DFT (LDA) predicts that ZrSnSSe3 (space group Cm) (remark: doubtful: it includes the strain energy of another functional's geometry) has an E<sub>f</sub> of -0.88 eV per atom. DFT (LDA) predicts that a sheet of CdCl2-type NiI2 (space group R-3m) (4 layers) (remark: not the ground state) has an E<sub>vac</sub> − E<sub>F</sub> of 5.27 eV. DFT-PBEsol gives a neutral In interstitial in InGaAl2P4 (space group Pm) (32-atom cell) a calculated maximum bandgap in the neighbourhood of the Fermi energy of 1.084 eV and a calculated HOMO-LUMO energy gap ΔE<sub>HL</sub> of 0.000 eV. DFT-PBEsol gives the (100) tetragonal SnTeZr surface (space group P4/nmm) (10.3 Å film) a N(E) within ~0.2 eV of E<sub>F</sub> of 0.450 states/eV per atom. hybrid DFT (HSE06) predicts that the (010) monoclinic NbO<sub>5</sub>V surface (space group Cm) (9.3 Å film) has an E<sub>vac</sub> − E<sub>CBM</sub> of 4.65 eV. DFT-PBEsol gives the point defect As<sub>O</sub> (next to 1 Ti) in orthorhombic Ba<sub>2</sub>O<sub>6</sub>SnTi (space group Amm2) (1 in 18) a lattice parameter a of 8.059 Å, a b lattice parameter of 5.941 Å, a lattice constant c of 5.923 Å, a mean shortest interatomic distance from the doping site of 2.424 Å and a relative variation of the volume per atom of 5.613 %. r2SCAN+SOC gives the (110) surface plane of cubic gold (Au) (space group Fm-3m) (10.1 Å film) an E<sub>vac</sub> − E<sub>F</sub> of 4.99 eV. In the lab, the (110) surface of Au (Fm-3m) shows a work function of 5.2 eV (fcc, single crystal, (110) face). RPBE gives monoclinic zinc metastannate (ZnSnO<sub>3</sub>) (space group C2/m) (remark: doubtful: it includes the strain energy of another functional's geometry) an E<sub>f</sub> of -1.36 eV per atom. DFT (r2SCAN) predicts that the point defect Sn<sub>Mn</sub> in hexagonal InMnO<sub>3</sub> (space group P6<sub>3</sub>/mmc) (25% Sn) (remark: not the ground state) has a total magnetic moment per cell of 12.29 μ_B and a largest on-site spin moment of 3.307 μ_B. DFT-PBEsol predicts that the (010) orthorhombic GeMoSi<sub>3</sub>W surface (space group Amm2) (9.1 Å film) has a surface formation energy of 2.31 J/m2. DFT (LDA) predicts that the (100) orthorhombic ordered SnS<sub>0.5</sub>Se<sub>0.5</sub> surface (space group Pmn2<sub>1</sub>) (4.1 Å film) has an E<sub>vac</sub> − E<sub>CBM</sub> of 4.34 eV. mBJ predicts that orthorhombic HgS<sub>2</sub>Se<sub>2</sub>Zn<sub>3</sub> (space group Amm2) has a calculated maximum bandgap in the neighbourhood of the Fermi energy of 2.031 eV and a calculated HOMO-LUMO energy gap ΔE<sub>HL</sub> of 2.031 eV. DFT-PBEsol gives a neutral Si vacancy in orthorhombic MgSiN2 (space group Pna21) (32-atom cell) a total magnetic moment per cell of 4 μ_B and a largest on-site spin moment of 0.533 μ_B. WC predicts that rhombohedral BCa<sub>2</sub>Si<sub>3</sub> (space group R32) has a N(E) within ~0.4 eV of E<sub>F</sub> of 0.281 states/eV per atom. HSE06@PBE gives the (311) surface of cubic SrF2 (space group Fm-3m) (10.6 Å film) an E<sub>vac</sub> − E<sub>CBM</sub> of 1.33 eV. PW91 predicts that the point defect P<sub>O</sub> in α-rhodium(III) oxide (16.7% P) has a calculated maximum bandgap in the neighbourhood of the Fermi energy of 0.288 eV and a calculated HOMO-LUMO energy gap ΔE<sub>HL</sub> of 0.000 eV. Experiment gives undoped Rh2O3 (I, R-3c) a band gap of 1.4 eV.